Calculated properties

orthorhombic silicon carbodiimide nitride [Aea2, #41], point defect Ba_Si
functional: DD-RSH-CAM
remark: this charge state isn't settled
closest barium–nitrogen distance, charge state -1: 2.51 Å
off-centre displacement of the Ba atom at charge -1: 1.51 Å
closest barium–nitrogen distance, charge state -2: 2.51 Å
off-centre displacement of the Ba atom at charge -2: 1.28 Å